H_i near SiO$_2$/4H-SiC on the polar (0001) and (0001̄) faces (model 3) (2.4 Å from interface 2 on the amorphous SiO$_2$ side, C face (000$\bar{1}$) of 4H-SiC, q = +1: 1 O bonds, q = -1: 1 O bonds) was studied in DFT-HSE06 (remark: one site in one model; includes a wider rearrangement of the stack; its rebonding leaves an atom further out short of a bond; involves a charge that breaks a bond of the interface's own; the H stays a proton, with its electrons on the stack's own atoms; this method missed its lab check), where its vertical transition level for charge 0 to -1 above the VBM of 4H-SiC equals 2.53 eV, its E$_{rel}$ (q: 0 → -1, after the vertical transition) equals 0.59 eV and its 1D configuration coordinate offset ΔQ, charge states 0/-1 equals 1.5 amu^½ Å.